Task: estimate the harmonic transition-state theory on RPBE//rev-vdW-DF2 result for splitting of CH₂CH* into co-products CH₂* and CH* on the (211) face of iridium.
Answer: log10 k_fwd (s⁻¹) at 200 °C -1.9, log10 k_fwd (s⁻¹) at 300 °C 0.6, log10 k_fwd (s⁻¹) at 400 °C 2.4 and log10 of the site-normalized backward rate constant in s⁻¹ at unit coverages, 300 °C -1.5

Task: estimate the harmonic transition-state theory on optB88-vdW//rev-vdW-DF2 result for MoO(NH)(OH)_ads → MoO(NH)_ads + OH_ads on Mo₂N(001) (β phase, Mo/N surface termination) (remark: the same calculation in rev-vdW-DF2 missed its lab check on barriers; the program warned about an electronic state).
Answer: log10 k_fwd (s⁻¹) at 200 °C 7.7, log10 k_fwd (s⁻¹) at 300 °C 8.6, log10 k_fwd (s⁻¹) at 400 °C 9.2 and log10 of the site-normalized backward rate constant in s⁻¹ at unit coverages, 300 °C 8.4

Q: What does harmonic transition-state theory on RPBE//rev-vdW-DF2 give for SiHF₂(ads) → SiF₂(ads) + H(ads) on Si-terminated tetragonal MoSi₂(112) (remark: no saddle, as the path falls straight to the products)?
A: The log10 k_fwd (s⁻¹) at 200 °C is 5.9, the log10 k_fwd (s⁻¹) at 300 °C is 6.9, the log10 k_fwd (s⁻¹) at 400 °C is 7.7 and the log10 of the site-normalized backward rate constant in s⁻¹ at unit coverages, 300 °C is 7.4.

Task: estimate the harmonic transition-state theory on r²SCAN+rVV10//rev-vdW-DF2 result for the reaction Co(CH₂CHCH₂)(CO)₃* + O* → Co(CH₂CHCH)(CO)₃* + OH* on the Co(0001) surface (remark: the same calculation in rev-vdW-DF2 missed its lab check on barriers; its magnetic state may differ from rev-vdW-DF2's).
Answer: log10(kf/s⁻¹) at 200 °C, per site at unit coverages 4.7, log10(kf/s⁻¹) at 300 °C, per site at unit coverages 6.2, log10(kf/s⁻¹) at 400 °C, per site at unit coverages 7.3 and log10 of the site-normalized backward rate constant in s⁻¹ at unit coverages, 300 °C 2.0

Q: What does harmonic transition-state theory on RPBE//rev-vdW-DF2 give for MoOCl₄(ads) → MoCl₄(ads) + O(ads) on Mo(110) at a C₂H₅ precoverage of 3.6 nm⁻² (surface cell area 1.12 nm²) (remark: the layer rearranges into a higher form than its reference, and a lower one may exist; an adsorbed state may be short-lived; it may split as it lands; the barrier may be too high, as the path starts above the reactants' lowest state; may be too fast, as any rise to the separated fragments isn't counted)?
A: The log10 k_fwd (s⁻¹) at 200 °C is 7.3, the log10 k_fwd (s⁻¹) at 300 °C is 8.2 and the log10 k_fwd (s⁻¹) at 400 °C is 8.9.

Task: estimate the harmonic transition-state theory on r²SCAN+rVV10//rev-vdW-DF2 result for the formation of NH₂* and an adsorbed hydrogen atom from NH₃* on silicon-terminated C49-type TiSi₂(021) (Miller indices for a < c < b) (remark: the same calculation in rev-vdW-DF2 missed its lab check on barriers).
Answer: log10 k_fwd (s⁻¹) at 200 °C 8.6, log10 k_fwd (s⁻¹) at 300 °C 9.3, log10 k_fwd (s⁻¹) at 400 °C 9.8, log10 of the site-normalized backward rate constant in s⁻¹ at unit coverages, 300 °C -2.1 and log10 γ at 300 °C, γ = reaction probability per gas-surface collision -0.5

Q: What does harmonic transition-state theory on r²SCAN+rVV10//rev-vdW-DF2 give for the reaction Si(CH3)3(N(C(CH3)(NCH3))(CH3))* → Si(CH3)2(N(C(CH3)(NCH3))(CH3))* + CH3* on Cu(111) (remark: the same calculation in rev-vdW-DF2 missed its lab check on barriers)?
A: The log10 k_fwd (s⁻¹) at 200 °C is -3.6, the log10 k_fwd (s⁻¹) at 300 °C is -1.0, the log10 k_fwd (s⁻¹) at 400 °C is 0.9, the log10 of the site-normalized backward rate constant in s⁻¹ at unit coverages, 300 °C is -1.3 and the log10 γ at 300 °C, γ = reaction probability per gas-surface collision is -9.5.

Q: What does harmonic transition-state theory on r²SCAN+rVV10//rev-vdW-DF2 give for the splitting of SiClOCH₃* into CH₃O* and SiCl* on the NbSi₂(101̄2) surface with silicon as the outermost layer (remark: the same calculation in rev-vdW-DF2 missed its lab check on barriers; the barrier may be too low, as DFT didn't follow the whole path)?
A: The log10 k_fwd (s⁻¹) at 200 °C is 10.9, the log10 k_fwd (s⁻¹) at 300 °C is 11.1, the log10 k_fwd (s⁻¹) at 400 °C is 11.4 and the log10 of the site-normalized backward rate constant in s⁻¹ at unit coverages, 300 °C is 5.1.

Task: estimate the harmonic transition-state theory on RPBE//rev-vdW-DF2 result for the reaction CF3* → CF2* + F* on Rh(211).
Answer: log10 k_fwd (s⁻¹) at 200 °C 10.4, log10 k_fwd (s⁻¹) at 300 °C 10.9, log10 k_fwd (s⁻¹) at 400 °C 11.2 and log10 of the site-normalized backward rate constant in s⁻¹ at unit coverages, 300 °C 4.2

Q: What does harmonic transition-state theory on RPBE//rev-vdW-DF2 give for the reaction CH3C(C)CHCCH3* → CH3C(C)CHCCH2* + H* on Ru(0001)?
A: The log10 k_fwd (s⁻¹) at 200 °C is 10.0, the log10 k_fwd (s⁻¹) at 300 °C is 10.5, the log10 k_fwd (s⁻¹) at 400 °C is 10.9 and the log10 of the site-normalized backward rate constant in s⁻¹ at unit coverages, 300 °C is 7.9.

Task: estimate the harmonic transition-state theory on rev-vdW-DF2 result for SiH₃CH₂CHCH₂ dissociation into CH₂CHCH₂ and SiH₃ on the Ni-terminated (100) surface of δ-Ni₂Si (lattice axes b < a < c) (remark: this method missed its lab check on barriers; the barrier may be too low, as DFT didn't follow the whole path; it probably has a faster way to split).
Answer: log10 k_fwd (s⁻¹) at 200 °C 0.4, log10 k_fwd (s⁻¹) at 300 °C 2.7, log10 k_fwd (s⁻¹) at 400 °C 4.3, log10 of the site-normalized backward rate constant in s⁻¹ at unit coverages, 300 °C 0.5 and log10 γ at 300 °C, γ = reaction probability per gas-surface collision 0.0

Q: What does harmonic transition-state theory on r²SCAN+rVV10//rev-vdW-DF2 give for the dissociation of adsorbed cyclo[CH₂CH₂CHCHCH] into adsorbed cyclopentadiene and H on the Si-terminated (110) surface of Mo₃Si (remark: the same calculation in rev-vdW-DF2 missed its lab check on barriers)?
A: The log10 k_fwd (s⁻¹) at 200 °C is 5.3, the log10 k_fwd (s⁻¹) at 300 °C is 6.5, the log10 k_fwd (s⁻¹) at 400 °C is 7.3 and the log10 of the site-normalized backward rate constant in s⁻¹ at unit coverages, 300 °C is 8.7.